- C7H5NO5 (P-1), +1.6% biaxial strain in the (100) plane: DD-r²SCANH calculated band gap 5.17 eV
- Ru4Cu (Immm, No. 71): MS-B86bl calculated band gap 0.00 eV
- Sb3Ga3N5As (P3m1, No. 156), ε_biax = +1% in the (0001) plane, all other strains zero: HSE06+D3(BJ) calculated band gap 0.00 eV
- Ti2NbCu6Al3 (P4/mmm): GGA-PBEsol calculated band gap 0.00 eV
- AgTiTe2 (Cm, No. 8): HSE calculated band gap 0.00 eV
- HgAlInS2Te2 (C2, No. 5): HSE06@PBE calculated band gap 1.51 eV
- Ti2O (P4_2/mnm, No. 136), constrained to the Zr2O lattice: HSE calculated band gap 0.00 eV
- VO (P-62m, No. 189), constrained to the TiO lattice: DFT-LDA calculated band gap 0.00 eV
- Mg2ZnAs2 (Ibam, No. 72), +1.5% uniaxial deformation along [001]: HSE calculated band gap 0.17 eV
- stannite Cu2ZnSiTe4 (I-42m), -3% biaxial strain in the (110) plane: GW (G₀W₀@r²SCAN) calculated band gap 0.58 eV [lab value: unstrained Cu2ZnSiTe4 (stannite, I-42m): band gap 1.47 eV (300 K, direct)]
- RuAgF6 (R-3, No. 148), -1.2% uniaxial deformation along [0001]: PBEsol0 calculated band gap 3.01 eV
- MgGeAs2 (I-42d), at 2 GPa: DD-PBE0 calculated band gap 1.38 eV